Calculated properties

formula & symmetry & case & functional & remark & only stable charge [e] \\
\hline
2H-aluminum nitride & - & point defect In$_\text{Al}$ & HSE06 hybrid DFT & - & 0.00 \\
zinc-blende AlAs & F-43m & N on As's site & DD-RSH-CAM & - & 0.00 \\
cubic gallium antimonide & - & point defect B$_\text{Ga}$ & DD-RSH-CAM & - & 0.00 \\
α-arsenic tritelluride & C2/m, No. 12 & point defect Sb$_\text{As}$, 4i site, CN = 3 (Te), mean d = 2.67 Å & HSE06 hybrid DFT & this method missed its lab check & 0.00 \\